{"formula": "orthorhombic Ti2CSi", "sg": "Pmn21, no. 31", "xc": "PET-OMat-S (machine-learned potential)", "remark": "without LO-TO splitting", "top zone-centre optical mode [cm^-1]": 533}
{"formula": "orthorhombic ordered TaAs0.5P0.5", "sg": "Imm2, no. 44", "xc": "SevenNet-l3i5 (machine-learned potential)", "remark": "without LO-TO splitting", "top zone-centre optical mode [cm^-1]": 338}
{"formula": "rhombohedral Hf2CoAuSn2", "sg": "R3m, no. 160", "xc": "PBEsol", "remark": "without LO-TO splitting", "top zone-centre optical mode [cm^-1]": 254}
{"formula": "orthorhombic BN", "sg": "Fmm2, no. 42", "case": "sheet, 1 ML", "xc": "rev-vdW-DF2", "remark": "without LO-TO splitting", "top zone-centre optical mode [cm^-1]": 1349}
{"formula": "monoclinic TiSnSSe3", "sg": "Cm, no. 8", "xc": "LDA", "remark": "without LO-TO splitting", "top zone-centre optical mode [cm^-1]": 325}
{"formula": "AuInSn2", "sg": "P4/mmm", "xc": "PET-OMat-S (machine-learned potential)", "remark": "without LO-TO splitting", "top zone-centre optical mode [cm^-1]": 108}
{"formula": "LaSi2TaO8", "sg": "I-4m2", "xc": "MACE-MPA-0 (machine-learned potential)", "remark": "without LO-TO splitting", "top zone-centre optical mode [cm^-1]": 1001}
{"formula": "monoclinic Al4SiO8", "sg": "C2/m, no. 12", "xc": "MACE-MPA-0 (machine-learned potential)", "remark": "without LO-TO splitting", "top zone-centre optical mode [cm^-1]": 897}
{"formula": "trigonal TiTaC", "sg": "P3m1, no. 156", "xc": "PET-OMat-S (machine-learned potential)", "remark": "without LO-TO splitting", "top zone-centre optical mode [cm^-1]": 614}
{"formula": "rhombohedral Li4MgHg2Ge", "sg": "R3m, no. 160", "xc": "PBEsol", "remark": "without LO-TO splitting", "top zone-centre optical mode [cm^-1]": 362}
{"formula": "tetragonal BaFe2PAs", "sg": "I4mm, no. 107", "xc": "SevenNet-0 (machine-learned potential)", "remark": "without LO-TO splitting", "top zone-centre optical mode [cm^-1]": 342}
{"formula": "tetragonal Hf5CN4", "sg": "I4/m, no. 87", "xc": "PET-OMAD-S (machine-learned potential)", "remark": "without LO-TO splitting", "top zone-centre optical mode [cm^-1]": 630}
{"formula": "monoclinic Bi2Sb4Se6Te3", "sg": "C2/m, no. 12", "xc": "PET-MAD-S 1.6+D3(BJ) (machine-learned potential)", "remark": "without LO-TO splitting", "top zone-centre optical mode [cm^-1]": 199}
{"formula": "HfTiSi4", "sg": "P2/c", "xc": "PET-OMAD-S (machine-learned potential)", "remark": "without LO-TO splitting", "top zone-centre optical mode [cm^-1]": 395}
{"formula": "tetragonal Fe2CoNi", "sg": "P4/mmm, no. 123", "xc": "PBEsol", "remark": "without LO-TO splitting", "top zone-centre optical mode [cm^-1]": 261}
{"formula": "rhombohedral InAlNSb", "sg": "R3m, no. 160", "xc": "PET-MAD-S 1.6 (machine-learned potential)", "remark": "without LO-TO splitting", "top zone-centre optical mode [cm^-1]": 683}